Computed values

Calculations on a W<sub>Mo</sub> center in NbMoS<sub>2</sub>Se<sub>2</sub> (space group No. 156) (1 in every 4 substituted) with r2SCAN+D3(BJ) yield a substitution energy of 0.30 eV.

Calculations on a Ge<sub>Al</sub> center (site 1 of 3) in LiCu<sub>3</sub>Al<sub>4</sub>O<sub>8</sub> (space group No. 5) (1 in every 8 substituted) with MACE-MPA-0 (machine-learned potential) yield a substitution energy of 4.38 eV.

Calculations on O substituting for N (next to 3 Sn and 1 Zn) in ZnSnN2 (space group R3m) (1 in 14) with DFT (r2SCAN) yield a substitution energy of -1.68 eV.

Calculations on an As<sub>Si</sub> center in ordered Ge<sub>0.75</sub>Si<sub>0.25</sub> (space group No. 156) (1 in every 9 substituted) with DFT (PBE) yield a substitution energy of 0.35 eV.

With PET-OMAD-S+D3(BJ) (machine-learned potential), we obtain for a Te<sub>S</sub> center in MoSSe (space group No. 187) (1 in every 8 substituted) a substitution energy of 1.33 eV.

Calculations on a Sb<sub>Nb</sub> center (site 4 of 5) in Zr<sub>2</sub>TaNb<sub>5</sub>N<sub>5</sub> (space group No. 25) (1 in every 10 substituted) with r2SCAN+SOC (remark: doubtful: it includes the strain energy of another functional's geometry) yield a substitution energy of 4.33 eV.

Calculations on a Se<sub>S</sub> center in ZrSiS (space group No. 129) (1 in every 8 substituted) with MACE-MPA-0 (machine-learned potential) yield a substitution energy of 0.50 eV.

Calculations on an Al<sub>Cd</sub> center in zinc blende CdSe (1 in every 16 substituted) with DFT (PBE) yield a substitution energy of 0.23 eV.

With SevenNet-0 (machine-learned potential), we obtain for an O<sub>N</sub> center in Zr<sub>2</sub>CN (space group No. 166) (1 in every 7 substituted) a substitution energy of -1.96 eV.

Calculations on Ga substituting for Ge (site 2 of 4) in GeSi3 (space group R3m) (1 in 12) with PET-OMAD-S (machine-learned potential) yield a substitution energy of 0.30 eV.

Calculations on a B<sub>N</sub> center (site 1 of 2) in Hf<sub>5</sub>C<sub>2</sub>N<sub>3</sub> (space group No. 12) (1 in every 9 substituted) with DFT (PBE) yield a substitution energy of 2.33 eV.

Calculations on an In<sub>Zn</sub> center (site 3 of 4) in MgZn<sub>2</sub>S<sub>3</sub> (space group No. 160) (1 in every 16 substituted) with DFT (PBE) yield a substitution energy of 1.70 eV.

Calculations on a Bi<sub>Sn</sub> center in ZrSnS<sub>3</sub>Se (space group No. 156) (1 in every 4 substituted) with DFT (LDA) (remark: doubtful: it includes the strain energy of another functional's geometry) yield a substitution energy of 1.26 eV.

Calculations on Si substituting for N (next to 3 Al and 1 Ga) in Ga5AlN3P3 (space group P3m1) (1 in 9) with PBE+D4 (remark: doubtful: it includes the strain energy of another functional's geometry) yield a substitution energy of 2.56 eV.

With DFT (PBE), we obtain for a Br<sub>Te</sub> center in a sheet of InTe (1 in every 18 substituted) (remark: doubtful) a substitution energy of 0.16 eV.

Calculations on a Si<sub>Sb</sub> center in Y<sub>2</sub>Pt<sub>2</sub>BiSb (space group No. 160) (1 in every 4 substituted) with DFT (PBEsol) (remark: doubtful: it includes the strain energy of another functional's geometry) yield a substitution energy of 0.85 eV.